DFT (r2SCAN) gives an O vacancy with added 2 H near the interface of amorphous HfO2 on amorphous In3GaZn2O8 (0.1 Å into the amorphous HfO2 from interface 1) (remark: one site in one model; a lower structure may be missing; the passivant doesn't stay bonded at the defect; a nearby site is lower; a lower state of another sort isn't counted; not checked against measurements) a binding energy (positive if bound) relative to 2 separate atoms of interstitial H 5.6 Å into the amorphous HfO2 (Fermi level at the VBM of amorphous In3GaZn2O8) of 0.13 eV, a binding energy (positive if bound) relative to 2 separate atoms of interstitial H 5.6 Å into the amorphous HfO2 (Fermi level at mid-gap of amorphous In3GaZn2O8) of 0.13 eV and a binding energy (positive if bound) relative to 2 separate atoms of interstitial H 5.6 Å into the amorphous HfO2 (Fermi level at the CBM of amorphous In3GaZn2O8) of 0.13 eV.